Computed values

compound & space group & system & functional & remark & result \\
\hline
4H-SiC & P6$_3$mc & chlorine interstitial (Cl$_{\mathrm{i}}$), polytype 4H, defect charge +1, defect conc. 1E20/cm3, excl. free-carrier scattering & r²SCAN + T-matrix and Boltzmann transport & this method missed its lab check on dopants that give free carriers; the defect's scattering is probably a little low & lattice thermal conductivity perpendicular to the c axis at 300 K 220 W/m·K; κ$_L$ ∥ c at 300 K 192 W/m·K \\
c-In$_2$O$_3$ & - & bismuth replacing indium (BiIn), In(C2) site, q = +2, without phonon-carrier scattering, n$_{def}$ = 1e20 cm⁻³ & r²SCAN + T-matrix and Boltzmann transport & this method missed its lab check on dopants that give free carriers; the defect's scattering is probably a little low & phonon thermal conductivity at 300 K with defect-induced force-constant changes but no mass difference 12.9 W/m·K \\
wurtzite GaN & P63mc & Li on Ga's site, neutral, 2 unpaired electrons, averaged over directions & PBEsol (partly with r²SCAN force constants) + T-matrix and Boltzmann transport & the same calculation in r2SCAN missed its lab check; leaves out scattering by the defect's spin or reorientation; the change in the bonds probably reaches beyond the atoms calculated; from a small supercell, whose images affect the defect strongly; sensitive to a small gap between the defect's levels & lattice thermal conductivity at 300 K for a defect concentration of 1 × 10¹⁷ cm⁻³ 224 W/m·K; κ$_L$ at 300 K with 1 × 10¹⁸ defects/cm³ 218 W/m·K; κ$_{lat}$(300 K) at a defect concentration of 1×10¹⁹ cm⁻³ 182 W/m·K; κ$_{latt}$(300 K) at a defect concentration of 1×10²⁰ cm⁻³ 92.1 W/m·K \\
rutile SnO$_2$ & - & iron interstitial (Fe$_{\mathrm{i}}$), 1 × 10^20 defects per cm^3, each with charge +2 and 4 unpaired electrons, no scattering by free carriers, mean over crystal directions & HSE06 (partly with r²SCAN force constants) + T-matrix and Boltzmann transport & the same calculation in r2SCAN missed its lab check on dopants that give free carriers; the defect's scattering is probably a little low; leaves out scattering by the defect's spin or reorientation & lattice thermal conductivity κ$_L$ at 300 K with the defect modeled as a massless force-constant perturbation 32.4 W/m·K \\
wurtzite AlN & P63mc & Co on Al's site, charge +1, 5 unpaired electrons, no free-carrier scattering, 1e20 defects/cm³, averaged over directions & HSE06 (partly with r²SCAN force constants) + T-matrix and Boltzmann transport & the same calculation in r2SCAN missed its lab check on dopants that give free carriers; the defect's scattering is probably a little low; leaves out scattering by the defect's spin or reorientation & lattice contribution to thermal conductivity at 300 K including boundary scattering with L$_b$ = 20 nm 29.3 W/m·K; lattice contribution to thermal conductivity at 300 K including boundary scattering with L$_b$ = 100 nm 62.6 W/m·K; lattice contribution to thermal conductivity at 300 K including boundary scattering with L$_b$ = 1000 nm 115 W/m·K \\
corundum-type Ga$_2$O$_3$ & - & zinc replacing gallium (ZnGa), orientation-averaged, defect charge +1, spin moment 2 μ$_B$, neglecting scattering by free electrons and holes & r²SCAN + T-matrix and Boltzmann transport & this method missed its lab check on dopants that give free carriers; the defect's scattering is probably a little low; leaves out scattering by the defect's spin or reorientation; the change in the bonds probably reaches beyond the atoms calculated; sensitive to a small gap between the defect's levels & lattice thermal conductivity at 300 K for a defect concentration of 1 × 10¹⁷ cm⁻³ 16.3 W/m·K; κ$_L$ at 300 K with 1 × 10¹⁸ defects/cm³ 16.3 W/m·K; κ$_{lat}$(300 K) at a defect concentration of 1×10¹⁹ cm⁻³ 16.2 W/m·K; κ$_{latt}$(300 K) at a defect concentration of 1×10²⁰ cm⁻³ 15.2 W/m·K; phonon thermal conductivity at 300 K and a defect density of 1 × 10²¹ cm⁻³ 10.8 W/m·K \\
zincblende GaAs & - & fluorine interstitial (F$_{\mathrm{i}}$), q = +1, without phonon-carrier scattering & r²SCAN + T-matrix and Boltzmann transport & this method missed its lab check on dopants that give free carriers; the defect's scattering is probably a little low; rough, as an atom is too loosely held to be harmonic; its structure depends on the supercell's size & lattice thermal conductivity at 300 K for a defect concentration of 1 × 10¹⁷ cm⁻³ 42.5 W/m·K; κ$_L$ at 300 K with 1 × 10¹⁸ defects/cm³ 42.0 W/m·K; κ$_{lat}$(300 K) at a defect concentration of 1×10¹⁹ cm⁻³ 38.1 W/m·K; κ$_{latt}$(300 K) at a defect concentration of 1×10²⁰ cm⁻³ 24.0 W/m·K; phonon thermal conductivity at 300 K and a defect density of 1 × 10²¹ cm⁻³ 8.69 W/m·K \\
zinc-blende GeSi & F-43m & Au on Ge's site, ordered model, charge +1, no free-carrier scattering & HSE06 (partly with r²SCAN force constants) + T-matrix and Boltzmann transport & the same calculation in r2SCAN missed its lab check on dopants that give free carriers; rough, as it's largely extrapolated to long waves; rough, as its electronic state depends on the k-points; the real, disordered material conducts heat much less well; rough, as an atom is too loosely held to be harmonic; the force constants are rough & phonon thermal conductivity at 300 K and a defect density of 1 × 10²¹ cm⁻³ 2.88 W/m·K \\
C & Fd-3m & W on C's site, charge +2, W relaxed off the site, no free-carrier scattering, 1e20 defects/cm³ & PBEsol (partly with r²SCAN force constants) + T-matrix and Boltzmann transport & the same calculation in r2SCAN missed its lab check on dopants that give free carriers; from a small supercell, whose images affect the defect strongly & lattice contribution to thermal conductivity at 300 K including boundary scattering with L$_b$ = 20 nm 57.5 W/m·K; lattice contribution to thermal conductivity at 300 K including boundary scattering with L$_b$ = 100 nm 133 W/m·K; lattice contribution to thermal conductivity at 300 K including boundary scattering with L$_b$ = 1000 nm 211 W/m·K \\
monoclinic HfO$_2$ & - & carbon interstitial (C$_{\mathrm{i}}$), neutral charge state, isotropic average & r²SCAN + T-matrix and Boltzmann transport & this method missed its lab check; the host's anharmonic force constants fit less well than usual; its structure depends on the supercell's size & lattice thermal conductivity at 300 K for a defect concentration of 1 × 10¹⁷ cm⁻³ 13.0 W/m·K; κ$_L$ at 300 K with 1 × 10¹⁸ defects/cm³ 13.0 W/m·K; κ$_{lat}$(300 K) at a defect concentration of 1×10¹⁹ cm⁻³ 12.8 W/m·K; κ$_{latt}$(300 K) at a defect concentration of 1×10²⁰ cm⁻³ 11.4 W/m·K; phonon thermal conductivity at 300 K and a defect density of 1 × 10²¹ cm⁻³ 6.86 W/m·K \\
zinc indium gallium oxide (ZnInGaO$_4$) & R3m & cobalt replacing zinc (CoZn), modeled as ordered, net defect charge +1 e, 2S = 4, defects at 1 × 10²⁶ m⁻³, scattering by free carriers omitted & r²SCAN + T-matrix and Boltzmann transport & this method missed its lab check on dopants that give free carriers; the defect's scattering is probably a little low; leaves out scattering by the defect's spin or reorientation; the change in the bonds probably reaches beyond the atoms calculated; the real, disordered material conducts heat much less well & lattice thermal conductivity perpendicular to the c axis at 300 K 25.2 W/m·K; κ$_L$ ∥ c at 300 K 16.6 W/m·K \\
wurtzite ZnO & P63mc & interstitial B, charge +3, no free-carrier scattering, 1e20 defects/cm³ & HSE06 (partly with r²SCAN force constants) + T-matrix and Boltzmann transport & the same calculation in r2SCAN missed its lab check on dopants that give free carriers; the defect's scattering is probably a little low; rough, as an atom is too loosely held to be harmonic & lattice thermal conductivity perpendicular to the c axis at 300 K 17.9 W/m·K; κ$_L$ ∥ c at 300 K 18.3 W/m·K \\
zinc-blende AlAs & F-43m & interstitial F, charge -1, no free-carrier scattering, 1e20 defects/cm³ & HSE06 (partly with r²SCAN force constants) + T-matrix and Boltzmann transport & the same calculation in r2SCAN missed its lab check on dopants that give free carriers; the defect's scattering is probably a little low & lattice thermal conductivity κ$_L$ at 300 K with the defect modeled as a massless force-constant perturbation 47.1 W/m·K \\
wurtzite InN & P6$_3$mc & titanium replacing indium (TiIn), q = +1, w/o free-carrier scattering, directional avg. & r²SCAN + T-matrix and Boltzmann transport & this method missed its lab check on dopants that give free carriers; the defect's scattering is probably a little low & lattice thermal conductivity at 300 K for a defect concentration of 1 × 10¹⁷ cm⁻³ 118 W/m·K; κ$_L$ at 300 K with 1 × 10¹⁸ defects/cm³ 116 W/m·K; κ$_{lat}$(300 K) at a defect concentration of 1×10¹⁹ cm⁻³ 103 W/m·K; κ$_{latt}$(300 K) at a defect concentration of 1×10²⁰ cm⁻³ 67.7 W/m·K; phonon thermal conductivity at 300 K and a defect density of 1 × 10²¹ cm⁻³ 29.1 W/m·K \\
diamond cubic Si & - & substitutional nickel (NiSi), q = -1, S = 1/2, n$_{def}$ = 1 × 10²⁰ cm⁻³, no scattering by free electrons or holes & r²SCAN + T-matrix and Boltzmann transport & this method missed its lab check on dopants that give free carriers; leaves out scattering by the defect's spin or reorientation; rough, as its electronic state depends on the k-points; sensitive to a small gap between the defect's levels & lattice thermal conductivity κ$_L$ at 300 K in the mass-only approximation for defect scattering 120 W/m·K; phonon thermal conductivity at 300 K with defect-induced force-constant changes but no mass difference 48.9 W/m·K \\
cubic BAs & F-43m & Hf on B's site, charge -1, Hf relaxed off the site, like an interstitial beside a vacancy, no free-carrier scattering & HSE06 (partly with r²SCAN force constants) + T-matrix and Boltzmann transport & the same calculation in r2SCAN missed its lab check on dopants that give free carriers; may not be converged in the phonon mesh; rough, as its electronic state depends on the k-points; rough, as a distortion around the defect is nearly unstable & lattice thermal conductivity at 300 K for a defect concentration of 1 × 10¹⁷ cm⁻³ 1510 W/m·K; κ$_L$ at 300 K with 1 × 10¹⁸ defects/cm³ 930 W/m·K; κ$_{lat}$(300 K) at a defect concentration of 1×10¹⁹ cm⁻³ 241 W/m·K; κ$_{latt}$(300 K) at a defect concentration of 1×10²⁰ cm⁻³ 51.6 W/m·K \\
zincblende BP & - & molybdenum interstitial (Mo$_{\mathrm{i}}$), neutral charge state, defect density 1×10²⁰ cm⁻³ & r²SCAN + T-matrix and Boltzmann transport & this method missed its lab check; may not be converged in the phonon mesh; rough, as an atom is too loosely held to be harmonic & lattice contribution to thermal conductivity at 300 K including boundary scattering with L$_b$ = 20 nm 21.2 W/m·K; lattice contribution to thermal conductivity at 300 K including boundary scattering with L$_b$ = 100 nm 36.6 W/m·K; lattice contribution to thermal conductivity at 300 K including boundary scattering with L$_b$ = 1000 nm 47.0 W/m·K \\
zinc telluride (ZnTe) & F$\bar{4}$3m & gallium replacing zinc (GaZn), charge +1, defect conc. 1E20 cm-3, w/o free-carrier scattering & HSE06 (partly with r²SCAN force constants) + T-matrix and Boltzmann transport & the same calculation in r2SCAN missed its lab check on dopants that give free carriers; the defect's scattering is probably a little low & phonon thermal conductivity at 300 K with defect-induced force-constant changes but no mass difference 16.9 W/m·K \\